When In_Si at the Si core of the Frank partial bounding an intrinsic stacking fault in hexagonal silicon carbide (SiC) [P63mc] (4H polytype, b = 1/4[0001], ξ along ⟨11-20⟩, faulted (0001) plane, lowest-energy core among those searched, 12.3 Å line length per defect) is calculated with r²SCAN (remark: not checked against measurements), the charge transition level ε(+1/0) at the dislocation core, relative to the bulk VBM is 0.92 eV, the charge transition level ε(0/-1) at the dislocation core, relative to the bulk VBM is 1.51 eV and the (0/-1) transition level above the bulk valence band maximum for the defect in bulk material is 0.22 eV.

We ran HSE06 on r²SCAN geometries on interstitial Hf at the 90° Shockley partial in Si [Fd-3m] (Burgers vector 1/6⟨112⟩, line along ⟨110⟩, glide plane (111), core structure: glide set, with the single-period reconstruction, one defect per 15.4 Å of line) (remark: not checked against measurements) and found that its (+1/0) transition level above the bulk valence band maximum for the defect in bulk material is 0.95 eV and its (0/-1) transition level above the bulk valence band maximum for the defect in bulk material is 1.10 eV.

When Ga-site As at a perfect (undissociated) screw dislocation in cubic gallium arsenide (GaAs) [F-43m] (Burgers vector 1/2⟨110⟩, line along ⟨110⟩, core structure: glide set, reconstructed with a double period, one defect per 16.0 Å of line) is calculated with HSE06 on r²SCAN geometries (remark: not checked against measurements), the (+1/0) transition level above the bulk valence band maximum for the defect in bulk material is 0.86 eV.

When interstitial Ni at the perfect screw dislocation in GaP [F-43m] (Burgers vector 1/2⟨110⟩, line along ⟨110⟩, core structure: glide set, reconstructed with a double period, one defect per 15.4 Å of line) is calculated with r²SCAN (remark: not checked against measurements), the charge transition level ε(0/-2) at the dislocation core, relative to the bulk VBM is 1.21 eV and the (+1/0) transition level above the bulk valence band maximum for the defect in bulk material is 0.22 eV.

When arsenic on the oxygen sublattice at a threading mixed dislocation with b = 1/3⟨11-23⟩ in hexagonal zinc oxide (ZnO) [P63mc] (Burgers vector b = 1/3⟨11-23⟩, ξ ∥ [0001], glide plane (1-100), most stable core structure found, defect spacing of 10.4 Å along the dislocation line) is calculated with HSE06 on r²SCAN geometries (remark: not checked against measurements), the charge transition level ε(+2/+1) at the dislocation core, relative to the bulk VBM is 1.35 eV.

When substitutional Si on the P site at the In core of the Lomer edge dislocation in cubic indium phosphide (InP) [F-43m] (Burgers vector 1/2⟨110⟩, line along ⟨110⟩, glide plane (001), core structure: 5/7 ring, one defect per 16.7 Å of line) is calculated with HSE06 on r²SCAN geometries (remark: not checked against measurements; includes the potential of a charged line, which depends on the cell; the crystal between the cell's cores is strongly sheared), the charge transition level ε(+1/-1) at the dislocation core, relative to the bulk VBM is 0.77 eV.

When beryllium on the gallium sublattice at a threading screw dislocation with b = [0001] in hexagonal gallium nitride (GaN) [P63mc] (screw dislocation, b = [0001], line parallel to b, lowest-energy core configuration found, 1 defect per 10.4 Å of dislocation length) is calculated with r²SCAN (remark: not checked against measurements), the charge transition level ε(+1/-1) at the dislocation core, relative to the bulk VBM is 1.38 eV.

When silicon on the gallium sublattice at the Sb-core 90° Shockley partial dislocation in cubic gallium antimonide (GaSb) [F-43m] (Burgers vector 1/6⟨112⟩, line along ⟨110⟩, glide plane (111), core structure: glide set, with the double-period reconstruction, one defect per 17.3 Å of line) is calculated with r²SCAN (remark: not checked against measurements; includes the potential of a charged line, which depends on the cell), the charge transition level ε(-1/-3) at the dislocation core, relative to the bulk VBM is 0.13 eV.

We ran r²SCAN on N-site B at a perfect (undissociated) screw dislocation in cubic boron nitride (BN) [F-43m] (b = 1/2⟨110⟩, line direction ⟨110⟩, lowest-energy core structure found, one defect per 10.2 Å of line) (remark: not checked against measurements) and found that its charge transition level ε(0/-2) at the dislocation core, relative to the bulk VBM is 3.35 eV, its (+1/0) transition level above the bulk valence band maximum for the defect in bulk material is 0.90 eV, its (0/-1) transition level above the bulk valence band maximum for the defect in bulk material is 1.91 eV and its (-1/-2) transition level above the bulk valence band maximum for the defect in bulk material is 3.31 eV.